DFT results

Formula  Symmetry  Functional  Longitudinal wave speed cL in a polycrystal [km s⁻¹]  Isotropic aggregate VS [km s⁻¹]  ΘD (elastic) [K]
half-Heusler GePdTi  -  SevenNet-0+D3(BJ) (machine-learned potential)  4.575  1.177  155.6
RuAuZn2 intermetallic  Fm-3m, No. 225  PET-MAD-S 1.6 (machine-learned potential)  4.523  2.229  308.4
MgHf3ZrZn intermetallic  I4/mmm, No. 139  PBEsol  3.912  2.133  258.2
Al3BP3Sb  Amm2  PBEsol  6.936  3.963  484.0